DFT results

Hf3Te2 (space group I4/mmm), Ta substituting for Hf (13-fold site), 1 in 15 / r2SCAN+D3(BJ) / density of states within about 0.4 eV of the Fermi energy: 0.485 states/eV per atom
W$_5$V$_3$ (space group Im-3m) / r2SCAN+SOC / density of states within about 0.4 eV of the Fermi energy: 0.626 states/eV per atom
ZnAl5S8 (space group F-43m) / HSE03 (remark: doubtful) / density of states within about 0.4 eV of the Fermi energy: 0.148 states/eV per atom
Zn$_6$Y$_2$Ge$_3$ (space group P-62m) / r2SCAN / density of states within about 0.4 eV of the Fermi energy: 0.160 states/eV per atom
Ta4AlC3 (space group P63/mmc), Au substituting for Ta (6-fold site), 3.12% Au / r2SCAN / density of states within about 0.4 eV of the Fermi energy: 0.280 states/eV per atom
AgPtNb$_6$ (space group Pm-3), platinum-site gold, 1 of 4 replaced / HISS / density of states within about 0.4 eV of the Fermi energy: 0.843 states/eV per atom
La2AuZn4Al3 (space group P-4m2), neutral Al vacancy (5-fold site), 30-atom cell / HSE06 / density of states within about 0.4 eV of the Fermi energy: 0.426 states/eV per atom
ZnAu$_4$Sr$_2$Ge$_3$ (space group P-4m2), neutral native germanium interstitial, supercell of 30 atoms / HSE06 / density of states within about 0.4 eV of the Fermi energy: 0.303 states/eV per atom
Ga$_3$NiSr (space group I4mm) / WC / density of states within about 0.4 eV of the Fermi energy: 0.506 states/eV per atom
ordered Hf$_{0.25}$Zr$_{0.75}$Zn$_2$ (space group P3m1), neutral zinc vacancy (site 1 of 4), supercell of 36 atoms / PBEsol / density of states within about 0.4 eV of the Fermi energy: 0.965 states/eV per atom
full-Heusler GaCo$_2$Fe / LDA / density of states within about 0.4 eV of the Fermi energy: 0.711 states/eV per atom / spin polarization around the Fermi energy: -34.51 % / maximum local spin moment: 2.665 μB
MnGaGe (space group P4/nmm) / HSEsol / density of states within about 0.4 eV of the Fermi energy: 0.322 states/eV per atom / spin polarization around the Fermi energy: -26.60 % / maximum local spin moment: 3.398 μB; vs experiment: ordered moment 1.66 μB (Cu2Sb type, for Mn, M(I) site)
Ni$_3$YSi$_3$ (space group I4/mmm) / r2SCAN / density of states within about 0.4 eV of the Fermi energy: 0.349 states/eV per atom
L12 TaRh3 (space group Pm-3m), Fe substituting for Rh, 1 in 24 / PBEsol / density of states within about 0.4 eV of the Fermi energy: 0.637 states/eV per atom / spin polarization around the Fermi energy: -2.15 % / total magnetization of the cell: 1.858 μB / maximum local spin moment: 2.003 μB
HfAu4Hg (space group C2/m) / vdW-DF-cx / density of states within about 0.4 eV of the Fermi energy: 0.332 states/eV per atom
Y6Au5Sn (space group Cmmm), neutral Y vacancy (next to 7 Au, 1 Sn and 6 Y), 36-atom cell / HSE06 / density of states within about 0.4 eV of the Fermi energy: 0.472 states/eV per atom
AuAg$_6$ (space group Fmmm) / WC / density of states within about 0.4 eV of the Fermi energy: 0.263 states/eV per atom
Sc6PAs5 (space group C2/m), Te substituting for As (site 3 of 3), 1 in 20 / PBEsol / density of states within about 0.4 eV of the Fermi energy: 0.159 states/eV per atom
Ga$_2$VNb$_3$C$_2$ (space group P3m1), gallium-site germanium (next to 6 Ga, 3 Nb and 3 V), 1 of 8 replaced / OFR2 / density of states within about 0.4 eV of the Fermi energy: 0.476 states/eV per atom
ordered Hf$_{0.5}$Zr$_{0.5}$V$_2$ (space group F-43m), neutral zirconium vacancy, supercell of 24 atoms / LDA / density of states within about 0.4 eV of the Fermi energy: 1.504 states/eV per atom
AlPt$_3$ (space group I4/mcm), aluminum-site niobium, 25% Nb doping / HSE06 (remark: doubtful: the cell's symmetry or starting geometry may have kept it from a lower structure) / density of states within about 0.4 eV of the Fermi energy: 0.392 states/eV per atom
A15 Mo3Sn (space group Pm-3n), La substituting for Mo, 16.7% La / SOGGA11 / density of states within about 0.4 eV of the Fermi energy: 0.788 states/eV per atom
IrTi$_3$ (space group Fm-3m), neutral iridium vacancy, supercell of 32 atoms / HSE06 / density of states within about 0.4 eV of the Fermi energy: 0.916 states/eV per atom
Ag$_6$YMg$_5$ (space group P2/m), magnesium-site indium (site 1 of 3), 10% In doping / PBEsol / density of states within about 0.4 eV of the Fermi energy: 0.335 states/eV per atom
Au4Ag4GaSn (space group C2) / optB88-vdW / density of states within about 0.4 eV of the Fermi energy: 0.280 states/eV per atom
C15 Fe$_2$Hf (space group Fd-3m) / SCAN / density of states within about 0.4 eV of the Fermi energy: 0.528 states/eV per atom / spin polarization around the Fermi energy: -8.32 % / maximum local spin moment: 2.232 μB
Sc8C3NS3 (space group R-3m), Hf substituting for Sc (6-fold site), 1 in 16 / r2SCAN+SOC / density of states within about 0.4 eV of the Fermi energy: 0.314 states/eV per atom
Zn$_2$IrMg$_2$ (space group C2/c), zinc-site gold, 1 of 12 replaced / LDA (VWN) / density of states within about 0.4 eV of the Fermi energy: 0.342 states/eV per atom
Sn$_2$TaS$_3$Se$_3$ (space group P3m1), neutral selenium-on-tin antisite (site 2 of 2), supercell of 36 atoms / rVV10 / density of states within about 0.4 eV of the Fermi energy: 0.280 states/eV per atom
In$_3$NiMg$_3$Ge$_2$ (space group P31m), neutral germanium-on-magnesium antisite, supercell of 27 atoms / r2SCAN / density of states within about 0.4 eV of the Fermi energy: 0.259 states/eV per atom
ordered Hf$_{0.25}$Ti$_{0.75}$Zn$_2$ (space group P3m1) / vdW-DF2 / density of states within about 0.4 eV of the Fermi energy: 0.756 states/eV per atom / spin polarization around the Fermi energy: -12.54 % / maximum local spin moment: 0.921 μB
In$_2$PdPt$_2$Zr$_3$Mg (space group Cm), neutral zirconium vacancy (13-fold site), supercell of 27 atoms / r2SCAN+SOC / density of states within about 0.4 eV of the Fermi energy: 0.548 states/eV per atom